Computed values

With PBEsol, we obtain for the point defect S_O (site 2 of 4) in I2 O8 U1 (P21/c) (1 in 32) a lattice constant a of 4.154 Å, a lattice constant b of 15.99 Å, a lattice constant c of 5.883 Å, a mean distance from the doped site to its nearest neighbour of 2.324 Å and a change in volume per atom of 2.368 %.